First-principles data

r2SCAN predicts that the strontium calcium nickel carbide Sr₂Ca₂Ni₃C₅ (space group C2/m) has a ρ_calc of 4.08 g cm⁻³, a formation energy with respect to competing phases of -11 meV/atom, an atomisation energy per atom of 5.22 eV atom⁻¹ and an electronic density of states at the Fermi level N(EF) of 0.21 per eV per atom.

r2SCAN gives the yttrium aluminum oxide Y₃AlO₆ (space group Cmc2₁) a ρ_calc of 4.96 g cm⁻³, a formation energy with respect to competing phases of 15 meV/atom and an atomisation energy per atom of 7.04 eV atom⁻¹.